Mg2CdZn2S5 (space group C2, monoclinic); derived from a search for surface states (r²SCAN) (remark: may differ on a face or cut of like energy); semilocal Eg(surface)/Eg(bulk): 98 %
CdBeSe2 (space group Pna21); derived from a search for surface states (r²SCAN+rVV10) (remark: may differ on a face or cut of like energy); semilocal Eg(surface)/Eg(bulk): 100 %
ZnAl2As2Te (space group Cmc2_1, orthorhombic); derived from a search for surface states (r²SCAN); semilocal Eg(surface)/Eg(bulk): 95 %
GaPO4 (gallium phosphate) (space group I-4, tetragonal); derived from a search for surface states (r²SCAN) (remark: may differ on a face or cut of like energy); semilocal Eg(surface)/Eg(bulk): 70 %
SrPbS2 (space group R-3m); derived from a search for surface states (r²SCAN+rVV10) (remark: may differ on a face or cut of like energy); semilocal Eg(surface)/Eg(bulk): 100 %
BeGeN2 (space group Pmc2_1, orthorhombic); derived from a search for surface states (r²SCAN); semilocal Eg(surface)/Eg(bulk): 99 %
Mg2GaPN4 (space group Pmn21); derived from a search for surface states (r²SCAN) (remark: may differ on a face or cut of like energy); semilocal Eg(surface)/Eg(bulk): 85 %
ZnBe3Se4 (space group Cm, monoclinic); derived from a search for surface states (r²SCAN+rVV10) (remark: may differ on a face or cut of like energy); semilocal Eg(surface)/Eg(bulk): 90 %
GaAlAs2 (space group Pna2_1, orthorhombic); derived from a search for surface states (r²SCAN) (remark: may differ on a face or cut of like energy); semilocal Eg(surface)/Eg(bulk): 90 %
WZ aluminum arsenide; derived from a search for surface states (r²SCAN) (remark: may differ on a face or cut of like energy); semilocal Eg(surface)/Eg(bulk): 86 %
BaNb2O6 (space group Pmma); derived from a search for surface states (r²SCAN) (remark: may differ on a face or cut of like energy; the crystal distorts in a learned potential); semilocal Eg(surface)/Eg(bulk): 100 %
Ag2ZnBe3Al2Te8 (space group P-4, tetragonal); derived from a search for surface states (r²SCAN+rVV10) (remark: may differ on a face or cut of like energy); semilocal Eg(surface)/Eg(bulk): 87 %
Mg23ZnSb4As4N8 (space group Amm2, orthorhombic); derived from a search for surface states (r²SCAN) (remark: may differ on a face or cut of like energy); semilocal Eg(surface)/Eg(bulk): 100 %
ZnAl2P4H4 (space group I-4); derived from a search for surface states (r²SCAN) (remark: a learned potential puts a cut that couldn't be used 0.06 J/m² lower); semilocal Eg(surface)/Eg(bulk): 81 %
AgBeAlTe3 (space group P2_1, monoclinic); derived from a search for surface states (r²SCAN+rVV10); semilocal Eg(surface)/Eg(bulk): 98 %
InAlO3 (space group Pnma, orthorhombic); derived from a search for surface states (r²SCAN); semilocal Eg(surface)/Eg(bulk): 100 %
wurtzite BeSe (space group P63mc); derived from a search for surface states (r²SCAN) (remark: may differ on a face or cut of like energy); semilocal Eg(surface)/Eg(bulk): 92 %
ZnGa2P2S (space group Pmn2_1, orthorhombic); derived from a search for surface states (r²SCAN); semilocal Eg(surface)/Eg(bulk): 97 %
monoclinic Ga2S3 (space group Cc); derived from a search for surface states (r²SCAN); semilocal Eg(surface)/Eg(bulk): 98 %
Ag2BeSiSe2S2 (space group P1); derived from a search for surface states (r²SCAN+rVV10) (remark: may differ on a face or cut of like energy; a learned potential puts a cut that couldn't be used 0.12 J/m² lower); semilocal Eg(surface)/Eg(bulk): 95 %
Mg4CdO5 (space group I4/m, tetragonal); derived from a search for surface states (r²SCAN) (remark: may differ on a face or cut of like energy); semilocal Eg(surface)/Eg(bulk): 83 %
SrCa2Pb4S7 (space group C2/m); derived from a search for surface states (r²SCAN+rVV10) (remark: may differ on a face or cut of like energy); semilocal Eg(surface)/Eg(bulk): 98 %
LaInS2 (space group R-3m, rhombohedral); derived from a search for surface states (r²SCAN); semilocal Eg(surface)/Eg(bulk): 95 %
Mg3In2AlP3Se2S (space group Pmc2_1, orthorhombic); derived from a search for surface states (r²SCAN+rVV10); semilocal Eg(surface)/Eg(bulk): 100 %
HgCd7Te8 (space group F-43m, cubic); derived from a search for surface states (r²SCAN+rVV10); semilocal Eg(surface)/Eg(bulk): 100 %
SrCa2O3 (space group P-3m1, trigonal); derived from a search for surface states (r²SCAN); semilocal Eg(surface)/Eg(bulk): 82 %
AlSiCN (space group Pmc2_1, orthorhombic); derived from a search for surface states (r²SCAN) (remark: may differ on a face or cut of like energy); semilocal Eg(surface)/Eg(bulk): 57 %
Sr2(AsO4)Cl (space group Pbcm); derived from a search for surface states (r²SCAN); semilocal Eg(surface)/Eg(bulk): 98 %
BeSi4O9 (space group P-1, triclinic); derived from a search for surface states (r²SCAN) (remark: may differ on a face or cut of like energy); semilocal Eg(surface)/Eg(bulk): 99 %
ternary skutterudite Ge3Ir2S3 (space group R-3, rhombohedral); derived from a search for surface states (r²SCAN) (remark: may differ on a face or cut of like energy); semilocal Eg(surface)/Eg(bulk): 47 %
Al2Ge3O9 (space group P-1); derived from a search for surface states (r²SCAN) (remark: may differ on a face or cut of like energy); semilocal Eg(surface)/Eg(bulk): 63 %
CaMg2AsP (space group Pnma); derived from a search for surface states (r²SCAN); semilocal Eg(surface)/Eg(bulk): 68 %